Formula & Symmetry & System & Functional & Remark & Energy of formation [eV] \\
\hline
Ni6In2BiSb & P2, No. 3 & neutral In vacancy (site 1 of 2), 30-atom cell, from the pure elements & PET-OMat-S (machine-learned potential) & - & 2.44 \\
ordered W0.5Mo0.5Si2 & Cmmm, No. 65 & neutral Si antisite on the Mo site, 36-atom cell, from the pure elements & PET-OMat-S (machine-learned potential) & - & 4.78 \\
PtPdSi2 & P2_1/m, No. 11 & neutral Si self-interstitial, 32-atom cell, from the pure elements & PET-OMat-S (machine-learned potential) & - & 3.79 \\
Ta3Nb4VN8 & Cm, No. 8 & neutral Nb vacancy (site 2 of 4), 32-atom cell, from the pure elements & r2SCAN & - & 4.02 \\
alpha-quartz silica & P3_121, No. 152 & neutral Li in an interstitial position, 27-atom cell, Si-rich & PBEsol & doubtful: it includes the strain energy of another functional's geometry & 1.15 \\
zirconium silicate (ZrSiO4) & I4_1/amd, No. 141 & neutral Zr vacancy, 36-atom cell, from the pure elements & PBEsol & doubtful & 18.31 \\
hafnium silicate (HfSiO4) & Cmmm, No. 65 & neutral Si vacancy, 24-atom cell, from the pure elements & RPBE & doubtful: it includes the strain energy of another functional's geometry & 11.32 \\
TlGaPAs & R3m, No. 160 & neutral As antisite on the Ga site, 28-atom cell, from the pure elements & PET-OMAD-S (machine-learned potential) & - & 1.60 \\
Sc2YInAl2N6 & P1, No. 1 & neutral Sc vacancy (site 2 of 2), 36-atom cell, from the pure elements & PBE & - & 9.06 \\
ordered Ba0.5Ca0.5Sb2 & Pm, No. 6 & neutral Sb vacancy (site 3 of 4), 24-atom cell, from the pure elements & revPBE+D3(BJ) & doubtful: it includes the strain energy of another functional's geometry & 1.12 \\
beta-lithium aluminum hydride & - & neutral Li vacancy, 60-atom cell, from the pure elements & LDA & - & 3.55 \\
RbYS2 & R-3m, No. 166 & neutral Rb vacancy, 28-atom cell, from the pure elements & r2SCAN & doubtful: it includes the strain energy of another functional's geometry & 3.62 \\
WNbSe2Te2 & P3m1, No. 156 & neutral Te vacancy (next to 3 Nb), 24-atom cell, from the pure elements & vdW-DF2 & doubtful: it includes the strain energy of another functional's geometry & 0.29 \\
Ge3Si3N8 & P-6 & neutral Ge interstitial, 28-atom cell, from the pure elements & PBE & doubtful: it includes the strain energy of another functional's geometry & 5.21 \\
tetragonal germanium dioxide & - & neutral Ge vacancy, 24-atom cell, Ge-rich & PBE & doubtful: it includes the strain energy of another functional's geometry & 11.07 \\
SnSi5C6 & P3m1, No. 156 & neutral Si vacancy (site 2 of 5), 36-atom cell, from the pure elements & PBE & - & 6.98 \\